First-principles data

SrBa₃(110) surface in Fm3̄m, 13.7 Å thick
functional: GGA-PBE
average DOS within approximately ±0.2 eV of the Fermi level: 1.401 states/eV per atom

vacancy-ordered double perovskite cesium hexachlorohafnate(111) surface, 6.0 Å thick
functional: optB88-vdW
remark: doubtful: it includes the strain energy of another functional's geometry
surface energy γ: 0.19 J/m^2

In₂Sc₃N₅ in C2/m, v(Sc)⁰ (site 1 of 2), 30-atom supercell, elemental reference states
functional: GGA-PBE
E_f: 8.70 eV

AlGaInScS₆ in R3
functional: GGA-PBE
V/N: 20.1 Å^3/atom